First-principles data

Task: estimate the scalar-relativistic CCSD(T) result for an isolated Cr⁰–Tl⁰ atom pair (lowest potential curve found, separated-atom asymptote set to zero) (remark: not checked against measurements; lacks spin-orbit coupling, which matters here).
Answer: interaction energy (1 Å apart) 182.4 eV, interaction energy (1.1 Å apart) 120.9 eV, interaction energy (1.2 Å apart) 81.96 eV, interaction energy (1.3 Å apart) 55.22 eV, interaction energy (1.4 Å apart) 37.35 eV and interaction energy (1.6 Å apart) 16.92 eV

Q: What does B2GP-PLYP-D3(BJ)//ωB97X-D3(BJ) give for gaseous CuH(acac) (name: (acetylacetonato)hydridocopper) (remark: not checked against measurements)?
A: The vertical ionization energy is 8.91 eV and the adiabatic ionization energy (the cation is rearranged) is 5.76 eV.

Q: What does HSE06 give for the point defect P_{Si} in β-silicon nitride (spin-polarized, total moment 1 μB at charge state -2 and 0 μB at charge state -3) (remark: it has rearranged away from the named sites; one charge is never the lowest (negative U); such values missed their lab check)?
A: The emission width at 0 K (hole capture at charge -3) is 0.64 eV.

Q: What does LAK on r2SCAN geometries give for an O atom (bonded to 1 In and 2 Ga; 3.84 Å from the defect) at interstitial H (charge -1; as a hydroxyl; nearest metals Ga at 2.5 Å, Ga at 2.6 Å, Zn at 2.7 Å, Zn at 2.7 Å and Zn at 3.0 Å) in amorphous In-Ga-Zn-O (In:Ga:Zn = 2:1:2) (remark: such values missed their lab check; a learned potential made the glass; it may ionize in a larger cell; metals trap two of the electrons, and in HSE06 such forms are almost never as stable as charge +1; includes a lasting rearrangement of the glass)?
A: The quadrupole coupling C_Q of ¹⁷O is 2.78 MHz.

Q: What does RPBE//rev-vdW-DF2 give for the reaction SiCl₂F(a) → SiClF(a) + Cl(a) on IrSi(011), Si termination, b < a < c axis convention?
A: The activation barrier from the adsorbed reactant is 0.04 eV.

Task: estimate the optB88-vdW//rev-vdW-DF2 result for the reaction Al(C2H5)2(dmap)* → Al(C2H5)2* + dmap* on Al-terminated θ-CuAl2(001) (dmap: 1-dimethylamino-2-propoxide) (remark: the same calculation in rev-vdW-DF2 missed its lab check; the barrier may be too low, as DFT didn't follow the whole path; the barrier may be far too high, as the path may not begin at the reactant's lowest pose; an earlier saddle may be higher).
Answer: activation barrier from the adsorbed reactant 1.43 eV and energy of the transition state relative to the gas-phase reactant -0.50 eV

Q: What does r2SCAN on r2SCAN+rVV10 geometries give for one Ne atom in a-HfSiO₄ (in the ring of 4 Hf, 2 Si and 6 O forming one cell's limiting constriction, whose centre lies 1.99 Å from the nearest atom of the undistorted network, shortest contact 2.41 Å for Ne···O) (remark: not checked against measurements; a learned potential made the glass)?
A: The barrier to permeation (highest point of the easiest path through the glass, relative to the free gas) is 0.57 eV and the barrier to diffusion (highest point of the easiest path through the glass, relative to the lowest site) is 0.65 eV.

Task: estimate the rev-vdW-DF2 result for the CH₃C(CH₂)NCHCNC* → CH₃C(CH₂)NCHC* + CN* step on the Ni-terminated (100) facet of δ-Ni₂Si, indexed with b < a < c (remark: not checked against measurements; the surface itself rearranges).
Answer: reaction energy (each species adsorbed separately) -0.37 eV

Task: estimate the r2SCAN with HSE06 band edges + a polaron self-interaction correction result for the point defect P_{C} in orthorhombic Si₂CN₄ (silicon carbodiimide nitride) (#41) (Δμ_P = -1.09 eV, Δμ_C = 0 eV, relative to the elemental phases) (remark: the host itself is unstable; the chemical potentials are unsure; not converged with the cell's size; not checked against measurements).
Answer: formation energy with Fermi level at valence band top (charge 0) 1.72 eV and formation energy with Fermi level in mid gap 1.72 eV

Q: What does transition-state theory on CCSD(T)//PBE0-D3(BJ) with Lindemann falloff give for the gas-phase reaction Sc(N(CH3)2)3 → Sc(CH3NCH2)(N(CH3)2) + HN(CH3)2 (remark: the same calculation in ωB97M-V missed its lab check on main-group rates; the saddle lies below the separated products)?
A: The log10 of an upper bound on the rate constant in s⁻¹ (300 °C, in 100 Pa of N2) is -4.1.

Q: What does HSE06 ΔSCF on r2SCAN geometries give for the Gaᵢ-P_{N} associate in hexagonal gallium nitride (charge +1, atom: P with 5 Ga at 2.24 to 2.32 Å, part of the defect) (remark: such values missed their lab check, which had only other elements)?
A: The core-level P 2p binding-energy shift (relative to P on Ga's site at charge +2) is -5.31 eV.

Q: What does rev-vdW-DF2 on r2SCAN+rVV10 geometries give for one Ni atom on free-standing graphene with a single C vacancy whose 3 rim atoms are replaced by N (remark: not checked against measurements; leaving the opening costs more)?
A: The barrier to pass through the sheet from where it lands is 0.99 eV.

Q: What does B2GP-PLYP-D3(BJ)//ωB97X-D3(BJ) give for the gas-phase dissociative ionization e⁻ + BMe2(NH3) → BMe2⁺ + NH3 + 2 e⁻ (remark: not checked against measurements)?
A: The thermochemical threshold energy at 0 K is 6.76 eV.

Q: What does PBEsol + dilute-defect thermodynamics give for the point defect Va_{W} in tetragonal W₅Si₃ (pentatungsten trisilicide) (#140) (site symmetry m.., multiplicity 16) (remark: the same calculation in r2SCAN missed its lab check on diffusion in compounds)?
A: The effective (Arrhenius) formation energy at 300 °C (stoichiometric crystal) is 1.42 eV, the effective (Arrhenius) formation energy at 300 °C (0.2 at.% excess Si) is 0.85 eV and the effective (Arrhenius) formation energy at 300 °C (0.2 at.% excess W) is 1.64 eV.

Task: estimate the rev-vdW-DF2//PBE0-D3(BJ) result for the gas-phase reaction AlBr2I → AlBr2 + I (remark: not checked against measurements).
Answer: reaction enthalpy at 298 K 305.7 kJ/mol

Task: estimate the HSE06 ΔSCF on r2SCAN geometries result for an O atom (of a hydroxyl; neighbours In at 2.14 Å (which has 6 O), In at 2.17 Å (6 O), In at 2.20 Å (5 O); H at 1.044 Å; 1.04 Å from the defect) at interstitial H (charge +1; as a hydroxyl; nearest metals In at 2.5 Å, In at 2.6 Å, In at 2.7 Å, In at 2.7 Å and In at 2.7 Å) in amorphous In₂O₃ (remark: a learned potential made the glass; without the cell's charged background, about 0.2 eV higher per unit of positive charge).
Answer: core-level O 1s binding-energy shift (relative to its element's mean in the defect-free film) 1.02 eV

Q: What does r²SCAN give for the Si-for-Al substitution at the Σ11 (113) symmetric [11̄0] tilt GB in Al₃Sc (L1_2) (solute on the most highly compressed Al site, 1.11 nm² of boundary per solute atom) (remark: not checked against measurements)?
A: The segregation energy from a substitutional site in bulk Al3Sc (negative if bound) is -0.21 eV.

Task: estimate the r²SCAN result for the point defect Li_{Hf} in monoclinic hafnia (#14) (charge state -3) (remark: rough, as an atom is too loosely held to be harmonic).
Answer: stretching force constant between Li and O (the 7th nearest O) -0.9 eV/Å²

Q: What does optB86b-vdW on r2SCAN geometries give for Si diffusion via vacancies in cubic TiC (titanium carbide) (#225) (occupying the C lattice site, associated with a missing C atom) (remark: the same calculation in r2SCAN missed its lab check)?
A: The activation energy of diffusion at a fixed vacancy concentration is 2.16 eV.

Q: What does harmonic transition-state theory on RPBE//rev-vdW-DF2 give for the reaction Ti(C6H6)* → Ti* + C6H6* on Al-terminated γ-TiAl(110) (remark: may include the slab's own magnetism)?
A: The log10 of the forward rate constant in s⁻¹ (200 °C) is -8.0, the log10 of the forward rate constant in s⁻¹ (300 °C) is -4.2 and the log10 of the forward rate constant in s⁻¹ (400 °C) is -1.4.

Q: What does r2SCAN + Boltzmann transport with a constant relaxation time give for SrAuCd (Pnma) (r2SCAN structure, axes b < a < c) (remark: this method missed its lab check on Hall coefficients for a constant mean free path)?
A: The ordinary weak-field Hall coefficient at 295 K (negative if electron-like) (field along a) is 4.79 ×10⁻¹⁰ m³/C, the ordinary weak-field Hall coefficient at 295 K (negative if electron-like) (field along b) is -4.28 ×10⁻¹⁰ m³/C, the ordinary weak-field Hall coefficient at 295 K (negative if electron-like) (field along c) is 0.523 ×10⁻¹⁰ m³/C and the ordinary weak-field Hall coefficient at 295 K (negative if electron-like) (averaged over directions) is 0.342 ×10⁻¹⁰ m³/C.

Task: estimate the ωB97M-V//ωB97X-D3(BJ) result for gaseous Fe(CO)4(CNMe) (name: tetracarbonyl(methyl isocyanide)iron).
Answer: change in the cation's energy on relaxing from the neutral's geometry -0.86 eV

Task: estimate the B2GP-PLYP-D3(BJ)//ωB97X-D3(BJ) result for the gas-phase dissociative electron attachment e⁻ + WO2(NMe2) → WO2⁻ + NMe2 (remark: not checked against measurements; spin-contaminated).
Answer: thermochemical threshold energy at 0 K 2.48 eV

Task: estimate the ωB97M-V/C-PCM//B3LYP-D4 result for water-induced Ge–O bond scission in aqueous GeCl(OH)₂-OGeH₃ (a molecular model of GeO₂) (3 additional explicit water molecules, pure water, associative mechanism) (remark: this method missed its lab check).
Answer: Gibbs energy of the product complex relative to the separated reactants (25 °C) 20.9 kJ/mol

Q: What does PBEsol ΔSCF on r2SCAN+rVV10 geometries give for a Cl atom (in BCl2; bonded to B, and to Si of the surface) of reacted BCl3 (split into BCl2 (on Co and Si) and Cl (on Co and Si)) on CoSi₂(111) (bare, Si-Co-Si termination) (surface concentration Γ = 0.91 nm⁻²) (remark: not checked against measurements; other products may be lower)?
A: The core-level Cl 2p3/2 binding-energy shift (relative to Cl bonded to B in gaseous BCl3, after adding the adsorbate-free surface's work function) is -2.39 eV.

Task: estimate the r²SCAN result for rhombohedral LiNbO₃ (lithium niobate) (#161) (LiNbO₃-type, uniaxial strain perpendicular to (101̄0), lateral lattice parameters fixed).
Answer: stiffness of the softest long-wavelength acoustic wave (at 7.5% tensile strain) 16.4 GPa

Task: estimate the r²SCAN result for Ge substituting for In, with H added, near the a-HfO₂/a-In₃GaZn₂O₈ interface (distance from interface 1 into the amorphous In₃GaZn₂O₈: 3.3 Å) (remark: one site in one model; shallow levels aren't counted; its depth differs with its charge).
Answer: stable charge across the gap of amorphous In3GaZn2O8 2 e

Task: estimate the RPBE on r2SCAN geometries result for Ag migration by the vacancy mechanism in Mo2N (I41/amd) (on Mo's site, paired with a vacancy of Mo) (remark: not checked against measurements; the host's order may not be its lowest; the perfect host can distort, which makes this less sure; the ideal crystal is unstable in this method; activation energies built on it missed their lab check).
Answer: migration barrier (in all three dimensions) 3.33 eV and top of the highest hop in which the guest moves (above the lowest guest-vacancy pair) 1.35 eV

Q: What does PBE0-D3(BJ)/SMD//B3LYP-D4 with no outer waters give for the aqueous conversion of [Ca(SO4)(H2O)5] (distorted pentagonal bipyramidal, singlet, ligand bound by 2 sulfuryl O) to [Ca(SO4)(H2O)7] (square antiprismatic, singlet, ligand bound by 1 sulfuryl O) (balanced by liquid water; ligand, in any protonation state: sulfate) (remark: not checked against measurements)?
A: The standard Gibbs energy change at 25 °C is 14.5 kJ/mol.

Task: estimate the PBEsol result for hexagonal WC (tungsten carbide) (#187) (WC structure, under uniaxial tensile stress along [101̄0]) (remark: the same calculation in r2SCAN missed its lab check).
Answer: ideal tensile strength (first peak of the true stress) 79.3 GPa

Task: estimate the rev-vdW-DF2 result for the band of the Hf-N stretch of N bonded to two C and Hf (mixed with the rock of CH3 bonded to N; the lower in wavenumber of 2 such; one mode per cell) at the reacting site after the step Ge-H* + Hf(NEtMe)4 → Ge-Hf(NEtMe)3* + HNEtMe on 2×1-reconstructed (100) face of germanium with one hydrogen atom chemisorbed on every dimer atom (computational cell 1.3 nm² in area) (remark: not checked against measurements; the product may have lower forms).
Answer: infrared intensity (per cell, field normal to the surface) 0.0 km/mol

Q: What does r2SCAN+rVV10 give for the reaction Mg* + DME(g) → Mg(DME)* (DME = 1,2-dimethoxyethane) at a top Mg atom (originally bonded to 5 F) on MgF2(110) (1.58 nm² cell) (remark: not checked against measurements)?
A: The reaction energy of the ligand's uptake is -2.12 eV.